Computed values

formula  symmetry  system  method  valence band maximum below the vacuum level [eV]
Ba7Sb4O (010)  C2/m  8.5 Å thick  HISS+SOC  3.2
Ca2BaBr6 (11-20)  P-31m  7.4 Å thick  HSEsol  7.7